Calculated properties

- SrIrGa3 [Cmcm]: r2SCAN meta-GGA average QTAIM charge of Sr 1.39 e, average QTAIM charge of Ir -1.37 e, average QTAIM charge of Ga -0.01 e
- ordered W0.5Mo0.5Te0.5Se1.5 [P-6m2, #187]: r2SCAN+rVV10 enthalpy of formation -0.5 eV atom⁻¹
- V3Ir5 [Amm2]: r2SCAN meta-GGA d ln M/d ln V 2.81, hydrostatic bulk modulus 311 GPa
- Pd2Pt4Cu3 [P3m1, #156]: r2SCAN meta-GGA partial DOS of Pd 4d states at EF per eV and Pd atom 1.15, partial DOS of Pt 5d states at EF per eV and Pt atom 0.86, partial DOS of Cu 3d states at EF per eV and Cu atom 0.32
- AgNi(CO3)2 [C2/c, #15]: r2SCAN+U cell volume per atom 11 Å^3/atom
- WFe4Ni [F-43m, #216]: r2SCAN meta-GGA ⟨V_Bader⟩(W) 15.8 Å3, ⟨V_Bader⟩(Fe) 10.9 Å3, ⟨V_Bader⟩(Ni) 12.2 Å3
- Ag4Au2Sn3 [C2/m, #12]: r2SCAN meta-GGA enthalpy of formation 0.0 eV atom⁻¹
- CdMo6S8 [R-3]: r2SCAN meta-GGA real part of the dielectric function at 633 nm 14, imaginary part of the dielectric constant at a wavelength of 633 nm 15
- LaCuGaAl [R3m, #160]: r2SCAN meta-GGA unscreened Drude ħω_p 4.28 eV, minimum unscreened ħω_p over polarizations 3.10 eV, energy of the lowest-lying plasmon 12.88 eV, percentage of solar radiation absorbed by an opaque slab 47 %, visible light transmission (VLT) through a 10 nm film 31 %, hyperbolic window width 0.00 eV
- C13H17BrCl2N2OPtS [P-1, #2]: r2SCAN+rVV10 ⟨V_Bader⟩(N) 11.4 Å3, ⟨V_Bader⟩(H) 6.2 Å3, ⟨V_Bader⟩(Pt) 21.7 Å3, ⟨V_Bader⟩(C) 10.2 Å3, ⟨V_Bader⟩(O) 17.9 Å3, ⟨V_Bader⟩(S) 10.2 Å3
- CsRbAuBr [R3m, #160]: r2SCAN+rVV10 E(VB) − E(VB−1) 0.91 eV
- La4NiIr2 [C2/m, #12]: r2SCAN meta-GGA electronic DOS at the Fermi energy 0.81 per eV per atom
- Ca2Pd3CuGe4 [P-4m2]: r2SCAN meta-GGA electronic DOS at the Fermi energy 0.44 per eV per atom
- La3Sb2Se [Fddd, #70]: r2SCAN+rVV10 ρλ along the worst axis 36.1 ×10⁻¹⁶ Ω m²
- calcium ferrite-type NaMn2O4: r2SCAN+U average QTAIM charge of Na 0.88 e, average QTAIM charge of Mn 1.90 e, average QTAIM charge of O -1.17 e
- BaSrMnSe3 [Pnma, #62]: HSE06 hybrid DFT theoretical minimum direct energy gap 2.66 eV
- MgMn4Ta4Nb4O24 [P1, #1]: r2SCAN+U dE_g/dP -12.2 meV/GPa, theoretical volumetric deformation potential of the energy gap 1.69 eV, theoretical change in the smallest direct energy gap per unit volumetric strain 1.45 eV, d ln M/d ln V 0.06, hydrostatic bulk modulus 138 GPa
- Pd2AuGa [P4/mmm, #123]: r2SCAN meta-GGA mean imaginary part of the interband dielectric function from 800 to 2500 nm 43
- Ti2O(PO4)2 [P-1, #2]: r2SCAN shifted to the HSE06 gap long-wavelength refractive index 1.74, high-frequency dielectric constant 3.01, index of refraction at 589 nm 1.78, birefringence in the long-wavelength limit 0.087, Δn at 589 nm 0.097, Abbe's number 26
- LiZrNiAl [F-43m, #216]: HSE06 hybrid DFT theoretical minimum direct energy gap 1.31 eV, theoretical fundamental gap including spin–orbit effects 1.05 eV
- TiNi12Sn3 [P4/mmm, #123]: r2SCAN meta-GGA enthalpy of formation -0.2 eV atom⁻¹
- CaAu7 [Fm-3m, #225]: r2SCAN meta-GGA partial DOS of Ca 3d states at EF per eV and Ca atom 0.36, partial DOS of Au 5d states at EF per eV and Au atom 0.11
- Ca2LaAl6 [P6/mmm, #191]: r2SCAN meta-GGA ε2 at 0.5 eV excluding the intraband (Drude) term 44, ε2 at 0.75 eV excluding the intraband (Drude) term 23, ε2 at 1 eV excluding the intraband (Drude) term 20, ε2 at 1.25 eV excluding the intraband (Drude) term 19, ε2 at 1.5 eV excluding the intraband (Drude) term 19, ε2 at 2 eV excluding the intraband (Drude) term 24
- CoGa2TiO6 [R3, #146]: HSE06 hybrid DFT theoretical minimum direct energy gap 3.80 eV